Computed values

Q: What does HISS give for interstitial H near the interface of HfO2 on Ge(001) (1.2 Å into the Ge from interface 2, the lower (001) face of Ge against HfO2, bonded to 1 O at charge +1, bonded to 1 O at charge -1) (remark: one site in one model; shallow levels aren't counted; includes a wider rearrangement of the stack; the H stays a proton, with its electrons on the stack's own atoms; its depth differs with its charge)?
A: The equilibrium charge state at E_F = E_VBM of Ge is 1 e and the charge state of lowest formation energy at the Ge conduction band minimum is -1 e.